Crystal, Space group, Case, Functional, Remark, Result
In2AlP2Sb, Imm2, "-3% biaxial strain in the (001) plane, other dimensions held", PBEsol, -, "energy relative to the unstrained cell 23.68 meV/atom; mean in-plane stress, positive in tension -4.845 GPa"
delafossite ScCuO2, R-3m, +1.5% shear strain between [11-20] and [1-100], PBE+U, -, energy relative to the unstrained cell 0.640 meV/atom; shear stress 1.042 GPa
HfTiO4, I-4m2, "+2% biaxial strain in the (001) plane, other dimensions held", PBE+U, -, "energy relative to the unstrained cell 13.04 meV/atom; mean in-plane stress, positive in tension 7.694 GPa"
ordered Sc0.6In0.4N, I4/mmm, +0.5% biaxial strain in the (001) plane, r²SCAN+D3(BJ), -, "energy relative to the unstrained cell 0.712 meV/atom; mean in-plane stress, positive in tension 1.922 GPa"
PbSn, R-3m, "+3% biaxial strain in the (10-10) plane, other dimensions held", LDA, doubtful, energy relative to the unstrained cell 15.93 meV/atom
Hf3Ti4N7, R-3m, "+1.6% biaxial strain in the (0001) plane, other dimensions held", PET-MAD-S 1.6 (machine-learned potential), -, "energy relative to the unstrained cell 9.005 meV/atom; mean in-plane stress, positive in tension 8.412 GPa"
hafnia (HfO2), Pca21, "+2% biaxial strain in the (001) plane, other dimensions held", SevenNet-0 (machine-learned potential), -, "energy relative to the unstrained cell 12.30 meV/atom; mean in-plane stress, positive in tension 7.619 GPa"
cesium hexaiodostannate (Cs2SnI6), Fm-3m, -0.5% biaxial strain in the (110) plane, MACE-MPA-0 (machine-learned potential), -, "energy relative to the unstrained cell 0.111 meV/atom; mean in-plane stress, positive in tension -0.074 GPa"